Within PET-OMat-S (machine-learned potential), InAuAs$_{2}$ (P2/m) is found to have a lowest optical phonon at the zone centre (negative if imaginary) of 59.54 cm⁻¹.

rhombohedral I6 Li2 Ti1 (No. 148) was studied in rVV10, where its elastic constant C13 equals 8.90 GPa, its elastic constant C33 equals 29.96 GPa, its elastic constant C44 equals 7.57 GPa and its Poisson's ratio (Hill average) equals 0.269.

Within r2SCAN+D3(BJ), ordered Ba$_{2.5}$Sr$_{0.5}$BPO$_{3}$ (P-6m2) (remark: doubtful) is found to have a hole mass (harmonic mean over directions) of 0.871 m_e.

Within DFT-LDA, MnZn$_{3}$Te$_{4}$ (P-42m) ((110) in-plane biaxial strain of +1.6%, no out-of-plane cell relaxation) is found to have a largest spin moment on one atom of 4.685 μB.

T′-La$_{2}$CuO$_{4}$ was studied in r2SCAN+rVV10, where its density of states within about 0.2 eV of the Fermi level equals 0.106 states/eV per atom.

TiSnPtS$_{6}$ (P3m1) was studied in optB88-vdW (remark: doubtful: the gap is so narrow that the bands may be inverted), where its mean electron effective mass equals 0.90 m_e.

Within r2SCAN+D3(BJ)-ATM, Y2AlGaW2O12 (P-3) is found to have a calculated band gap of 3.71 eV.

LiMn$_{3}$S$_{4}$F$_{2}$ (P-3m1) (uniaxial strain ∥ [11-20]: -1%) was studied in rVV10 (remark: without LO-TO splitting), where its highest zone-center phonon frequency equals 348 cm-1.

Within DFT-LDA, BaMn2Sb2 (I4/mmm) (+1% uniaxial strain along [100]) (remark: not the ground state) is found to have a net magnetic moment of 1.32 μB/atom.

Lu$_{2}$C$_{3}$N$_{6}$ (R-3c) was studied in r2SCAN+SOC, where its formation energy equals -0.95 eV/atom.

Within HSE06 hybrid DFT, WMo5C6 (P-6m2) is found to have a calculated band gap of 0.00 eV.

Within rev-vdW-DF2, PdNiAuIn (Pmmm) (-2% (001) biaxial strain) is found to have a volume of 15.4 Å³/atom.

Hf$_{4}$IrAu (P4/mmm) was studied in TM, where its density of states within about 0.2 eV of the Fermi level equals 0.493 states/eV per atom.

Within HISS, In$_{2}$Au$_{3}$Sb$_{5}$ (R3m) is found to have a volume of 30.9 Å³/atom.

BeCd$_{3}$SeTe$_{3}$ (Amm2) was studied in r2SCAN meta-GGA, where its hole mass (harmonic mean over directions) equals 0.259 m_e and its highest zone-centre vibration of the computed cell equals 428.9 cm⁻¹.

Within PET-OMat-S (machine-learned potential), beta-NaS ((0001) in-plane biaxial strain of +3%, no out-of-plane cell relaxation) is found to have an energy relative to the unstrained cell of 8.838 meV/atom and a mean in-plane stress, positive in tension of 1.943 GPa.

Within optB88-vdW, Ca2La2Ir (P4/mmm) is found to have a formation energy of -0.35 eV/atom.

TiSi3O8 (P-4) was studied in HSE06 hybrid DFT, where its formation energy equals -2.97 eV/atom.

IrTiCu$_{6}$ (P4/mmm) was studied in DFT (PBEsol), where its elastic constant C33 equals 198.7 GPa, its elastic constant C44 equals 87.11 GPa, its Poisson's ratio (Hill average) equals 0.383, its longitudinal speed of sound in a polycrystal equals 4.825 km/s, its transverse speed of sound in a polycrystal equals 2.101 km/s and its elastic Debye temperature equals 305.5 K.

Within HSE06 hybrid DFT, Y2ZnTiO6 (R-3) (remark: without LO-TO splitting) is found to have a highest zone-center phonon frequency of 737 cm-1.

Ba$_{2}$MnO$_{3}$ (Immm) was studied in PET-OMat-S (machine-learned potential) (remark: without LO-TO splitting), where its highest zone-center phonon frequency equals 423 cm-1.

Within r2SCAN meta-GGA, Zr2NbC2N (P-3m1) is found to have a resistivity from phonons at 300 K (in the basal plane) of 20.59 μΩ cm, a resistivity from phonons at 300 K (along c) of 45.24 μΩ cm, an electron-phonon coupling constant λ of 0.531 and an electrons' mean free path at 300 K of 6.501 nm.

Within DFT-LDA, LiYS$_{2}$ (I4$_{1}$/amd) (+1.6% (001) biaxial strain) is found to have a volume of 19.7 Å³/atom.

Within rVV10+SOC, RaMgPH (P3m1) is found to have a lowest optical phonon at the zone centre (negative if imaginary) of 117.8 cm⁻¹.

CaZnAl (Imma) was studied in PET-OMAD-S (machine-learned potential), where its formation energy equals -0.31 eV/atom.

Within WC, TaTi$_{2}$Ru$_{3}$ (P4/mmm) is found to have a density of states within about 0.2 eV of the Fermi level of 0.662 states/eV per atom.

delta1-MoN was studied in HSE06 hybrid DFT, where its density of states within about 0.4 eV of the Fermi level equals 0.443 states/eV per atom.

CS$_{14}$ (R-3m) (pressure: 4.5 GPa) was studied in SevenNet-0+D3(BJ) (machine-learned potential) (remark: without LO-TO splitting), where its highest zone-center phonon frequency equals 1353 cm-1.

RbHgScF$_{6}$ (P312) (uniaxial strain ∥ [11-20]: -1.2%) was studied in DFT (PBEsol), where its static dielectric constant equals 8.0.

Ag$_{2}$PbBr$_{4}$ (C2/m) (-0.75% (010) biaxial strain) was studied in HSE06 hybrid DFT, where its calculated smallest direct gap equals 3.628 eV.

Within DFT (PBEsol), ScSeF (Cmcm) is found to have a density of 4.441 g/cm³, a mean distance to the nearest neighbour of 2.282 Å, a lattice constant a of 5.253 Å, a lattice constant b of 10.70 Å, a lattice constant c of 3.802 Å and a mean distance from the Sc site to its 3 nearest neighbours of 2.148 Å.

Within PET-OMat-S (machine-learned potential), W$_{3}$Rh$_{5}$ (Amm2) is found to have a volume of 14.7 Å³/atom.